Simulation summary

When Li5ThP3 (space group Cmcm) is calculated with r²SCAN, the mean Bader basin volume (Li) is 3.5 Å³, the mean Bader basin volume (Th) is 23.3 Å³ and the mean Bader basin volume (P) is 36.2 Å³.

We ran r²SCAN+rVV10 on C15H8O7S (space group P-1) and found that its mean Bader basin volume (C) is 9.4 Å³, its mean Bader basin volume (H) is 5.9 Å³, its mean Bader basin volume (O) is 15.8 Å³ and its mean Bader basin volume (S) is 4.0 Å³.

We ran r²SCAN on Co₄Ni₂Ir₃ (space group C2/m) and found that its mean Bader basin volume (Co) is 10.2 Å³, its mean Bader basin volume (Ni) is 10.4 Å³ and its mean Bader basin volume (Ir) is 15.7 Å³.

When Ca₃Pd₄Sn₇ (space group C2/m) is calculated with r²SCAN, the mean Bader basin volume (Ca) is 14.6 Å³, the mean Bader basin volume (Pd) is 24.3 Å³ and the mean Bader basin volume (Sn) is 25.6 Å³.